{"compound": "monoclinic potassium lithium protactinium sulfide (K₂LiPaS₄)", "space_group": "P2/m", "method": "r2SCAN+rVV10", "mean Bader basin volume (K) [Å³]": 20.7, "mean Bader basin volume (Li) [Å³]": 4.0, "mean Bader basin volume (Pa) [Å³]": 18.9, "mean Bader basin volume (S) [Å³]": 33.3}
{"compound": "Zr6IrAu", "space_group": "I4/mmm", "method": "r2SCAN", "mean Bader basin volume (Zr) [Å³]": 19.2, "mean Bader basin volume (Ir) [Å³]": 26.4, "mean Bader basin volume (Au) [Å³]": 24.3}
{"compound": "MgZr5Ir6", "space_group": "Immm", "method": "r2SCAN", "mean Bader basin volume (Mg) [Å³]": 5.1, "mean Bader basin volume (Zr) [Å³]": 12.4, "mean Bader basin volume (Ir) [Å³]": 23.3}
{"compound": "NiPtCu6", "space_group": "P4/mmm", "method": "r2SCAN", "mean Bader basin volume (Ni) [Å³]": 11.5, "mean Bader basin volume (Pt) [Å³]": 17.5, "mean Bader basin volume (Cu) [Å³]": 10.9}
{"compound": "Sc3Rh2Ge3", "space_group": "Cmcm", "method": "r2SCAN", "mean Bader basin volume (Sc) [Å³]": 11.6, "mean Bader basin volume (Rh) [Å³]": 21.5, "mean Bader basin volume (Ge) [Å³]": 20.8}
{"compound": "hexagonal scandium rhodium selenide (Sc₆RhSe₂)", "space_group": "P6̄2m", "method": "r2SCAN", "mean Bader basin volume (Sc) [Å³]": 14.0, "mean Bader basin volume (Rh) [Å³]": 36.4, "mean Bader basin volume (Se) [Å³]": 29.8}
{"compound": "orthorhombic Zr-Ir-Al compound ZrIr₆Al₅", "space_group": "Cmmm", "method": "r2SCAN", "mean Bader basin volume (Zr) [Å³]": 11.0, "mean Bader basin volume (Ir) [Å³]": 22.8, "mean Bader basin volume (Al) [Å³]": 4.6}
{"compound": "Ca3Pt7Si2", "space_group": "R-3m", "method": "r2SCAN", "mean Bader basin volume (Ca) [Å³]": 13.3, "mean Bader basin volume (Pt) [Å³]": 22.6, "mean Bader basin volume (Si) [Å³]": 8.8}
{"compound": "orthorhombic barium indium germanide (Ba₂In₃Ge)", "space_group": "Pmm2", "method": "r2SCAN", "mean Bader basin volume (Ba) [Å³]": 31.1, "mean Bader basin volume (In) [Å³]": 35.5, "mean Bader basin volume (Ge) [Å³]": 34.7}
{"compound": "monoclinic sodium copper tin selenide (Na₃CuSnSe₄)", "space_group": "P2₁/c", "method": "r2SCAN+rVV10", "mean Bader basin volume (Na) [Å³]": 10.0, "mean Bader basin volume (Cu) [Å³]": 15.9, "mean Bader basin volume (Sn) [Å³]": 20.7, "mean Bader basin volume (Se) [Å³]": 38.9}
{"compound": "Hf5ZnSn3", "space_group": "P63/mcm", "method": "r2SCAN", "mean Bader basin volume (Hf) [Å³]": 16.6, "mean Bader basin volume (Zn) [Å³]": 18.8, "mean Bader basin volume (Sn) [Å³]": 27.6}
{"compound": "Co3Si4", "space_group": "Pnma", "method": "r2SCAN", "mean Bader basin volume (Co) [Å³]": 12.4, "mean Bader basin volume (Si) [Å³]": 11.5}